DFT results

| compound | space group | case | theory | remark | result |
|---|---|---|---|---|---|
| non-crystalline InGaZnO4 | - | O atom (bonded to 1 Ga and 2 Zn; 2.91 Å from the defect) at interstitial H (charge +1; as a hydroxyl; nearest metals Ga at 2.5 Å, Ga at 2.6 Å, In at 2.6 Å, Ga at 2.9 Å and Zn at 3.1 Å) | LAK on r²SCAN geometries | such values missed their lab check; a learned potential made the glass | quadrupole coupling C_Q of ¹⁷O 4.72 MHz |
| GaN | - | Re on the Ga site, overall spin moment 0 μB when the defect charge is +4, 1 μB when it is +3 | r²SCAN | an unsure charge correction; one charge would lose its carrier to a band; such values missed their lab check | relaxation energy (charge +4, from the geometry of charge +3) 0.51 eV; Huang Rhys factor (charge +4, from the geometry of charge +3) 10; effective phonon energy (charge +4, along the +4/+3 configuration coordinate) 43 meV; relaxation energy (charge +3, from the geometry of charge +4) 0.55 eV; Huang Rhys factor (charge +3, from the geometry of charge +4) 11; effective phonon energy (charge +3, along the +4/+3 configuration coordinate) 44 meV |
| rutile cell of 8 TiO2 formula units in which 1 Zn and 2 Sb occupy Ti sites | - | lowest-energy ordering found, stress-free Imm2 structure, ideal rutile setting with a ≤ b, clamped single-domain response at 0 K | PBEsol | the same calculation in r2SCAN+rVV10 missed its lab check; a very soft mode makes the permittivity uncertain along one axis; functionals disagree over twofold along one direction; the cell is polar, so this may be a frozen ferroelectric's response; its symmetry isn't settled; one mode may be slightly unstable; undoped rutile TiO2 comes out much too soft | lowest principal static permittivity 36.2; middle principal static permittivity 90.1; lower bound on the highest principal static permittivity 1000 |
| aqueous-phase [In(HO2)3(H2O)3] | - | octahedral, singlet, ligand bound by 3 O, protonated at O ×3; ligand, in any protonation state: peroxide | ωB97M-V/SMD//B3LYP-D4 with no outer waters | - | HOMO energy -9.270 eV; LUMO energy (may be a diffuse state) 0.376 eV; continuum solvation energy -202.8 kJ/mol; dipole moment 10.91 D |
| orthorhombic LaPt | Cmcm | r2SCAN-relaxed structure, a < c < b | LAK + Boltzmann transport with a constant relaxation time | the same calculation in r2SCAN missed its lab check on Hall coefficients for a constant mean free path | ordinary weak-field Hall coefficient at 295 K (negative if electron-like) (field along a) -1.11 ×10⁻¹⁰ m³/C; ordinary weak-field Hall coefficient at 295 K (negative if electron-like) (field along b) -1.11 ×10⁻¹⁰ m³/C; ordinary weak-field Hall coefficient at 295 K (negative if electron-like) (field along c) -0.321 ×10⁻¹⁰ m³/C; ordinary weak-field Hall coefficient at 295 K (negative if electron-like) (averaged over directions) -0.846 ×10⁻¹⁰ m³/C |
| the gas-phase ion-pair formation e⁻ + FeCpH(CO) → FeCpH⁻ + CO⁺ + e⁻ | - | - | r²SCAN-D4//ωB97X-D3(BJ) | not checked against measurements | thermochemical threshold energy at 0 K 14.59 eV |
| copper atom replacing molybdenum in a free-standing 2H-MoSe2 monolayer | - | - | dielectric-dependent range-separated hybrid r²SCAN | a charge is only barely stable | most stable charge with Fermi level in mid gap 0.00 e; highest stable charge 1 e; lowest stable charge -2 e |
| gas-phase ion-pair formation e⁻ + In(CH2tBu)Cl2 → In(CH2tBu)Cl⁺ + Cl⁻ + e⁻ | - | - | ωB97M-V//ωB97X-D3(BJ) | not checked against measurements | thermochemical threshold energy at 0 K 6.94 eV |
| the reaction Zr(Cp)* + H* → Zr* + CpH* on Si-terminated ZrSi2(021) (axes c < a < b) | - | - | RPBE//rev-vdW-DF2 | this method puts whole depositions too far uphill | reaction energy (each species adsorbed separately) 2.28 eV |
| aqueous-phase [Ce(OH)3(H2O)3] | - | distorted octahedral, S = 1/2 | B3LYP-D4/C-PCM with no outer waters | - | O-H bond length of the most positive H 0.970 Å; zero-point energy 263.5 kJ/mol; coordination number of Ce 6 |
| clean TiN(100) | - | reaction RuO4 → RuO3* + O* at a full inhibitor layer of trimethoxy(propyl)silane (bound by Si(nPr)(OMe)3 → SiC5H13O2* + CH3O*; 1.7 per nm²), 1.78 nm² surface unit cell | optB88-vdW//r²SCAN+rVV10 | not checked against measurements; an unconfirmed saddle; other bonds change too | transition-state energy (relative to the separated reactants) -10.27 eV; shift of the transition-state energy by the inhibitor (inhibited less uninhibited surface, each at its best site) -4.21 eV |
| isolated Y atom on defective free-standing ML 1T-SnS2 (one V_S, upper S sublayer) | - | - | rev-vdW-DF2 on r²SCAN+rVV10 geometries | not checked against measurements | barrier to pass through the sheet from its deepest site 2.38 eV |
| outdiffusion of hydrogen at the Al3Ta(110) surface with Al termination | - | 1.4 × 10¹⁴ H atoms/cm², migration from the most favorable site 2.15–4.3 Å deep to the most favorable one no deeper than 2.15 Å | r²SCAN+rVV10 on rescaled rev-vdW-DF2 geometries | not checked against measurements | overall barrier (without zero-point energy) 0.37 eV |
| gas-phase dissociation ZrMeF3⁺ → ZrF3 + CH3⁺ | - | - | ωB97M-V//ωB97X-D3(BJ) | not checked against measurements | dissociation energy at 0 K 3.15 eV |
| the gas-phase dissociative electron attachment e⁻ + InMe(OSiH3) → InMe + SiH3O⁻ | - | - | r²SCAN-D4//ωB97X-D3(BJ) | not checked against measurements | thermochemical threshold energy at 0 K -0.28 eV |
| non-crystalline Ga2O3 | - | O atom (neighbours Ga at 1.84 Å (which has 4 O), Ga at 1.90 Å (5 O), Ga at 1.91 Å (5 O)), defect-free, melt-quenched sample 1, broadened by 1 eV, energy scale aligned to the experimental peak of ZnO | r²SCAN with half a core hole | not checked against measurements; a learned potential made the glass | peak cross-section of the O K-edge absorption (1st of 3 peaks) 1.14 Mb; peak cross-section of the O K-edge absorption (2nd of 3 peaks) 1.37 Mb; peak cross-section of the O K-edge absorption (3rd of 3 peaks) 0.89 Mb |